According to DFT-r2SCAN, ordered AlP₀.₂₅Sb₀.₇₅ in R3m (remark: without LO-TO splitting) has a highest phonon wavenumber at q = 0 (without LO–TO splitting) of 421 cm-1. According to SevenNet-0 (machine-learned potential), AgNaSn₂Br₆ in R3 (remark: without LO-TO splitting) has a highest phonon wavenumber at q = 0 (without LO–TO splitting) of 162 cm-1.